C (space group Fd-3m), Mo on C's site, charge 0, spin 1, about Td symmetry, nucleus: C with 4 C at 1.54 Å, 3.57 Å from the atom with the most spin, mean of 6 alike by r2SCAN on HSE06 geometries (remark: in a test radical the isotropic part was over 25% off the all-electron value) -> isotropic ¹³C hyperfine coupling a 0.02 MHz, axial ¹³C hyperfine coupling b (A∥ = a + 2b) 0.45 MHz
4H-SiC (space group P6₃mc), Au in an interstitial position (Auᵢ), 4H polytype, charge 0, spin 1/2, about C1 symmetry, nucleus: C with 4 Si at 1.88 to 1.91 Å, 2.78 Å from the atom with the most spin by PBEsol on HSE06 geometries (remark: this charge is never the stable one) -> isotropic ¹³C hyperfine coupling a 14.7 MHz, axial ¹³C hyperfine coupling b (A∥ = a + 2b) 2.79 MHz, net spin on the atom (in its Voronoi cell) 0.036 electrons